Calculated properties

orthorhombic Hg3 Se1 Te4 Zn2 (010) (Imm2) (d_slab = 8.9 Å) was studied in r²SCAN+D4, where its calculated band gap equals 1.0 eV.